Computed values

Within DFT (r2SCAN), Sb$_{\mathrm{Si}}$ in Ag$_2$ZnSiTe$_4$ [I$\bar{4}$2m] (site fraction 1/5) is found to have a lattice constant a of 6.129 Å, a lattice constant c of 13.01 Å, a mean distance from the doped site to its 4 nearest neighbours of 2.884 Å and a change in volume per atom of 1.947 %.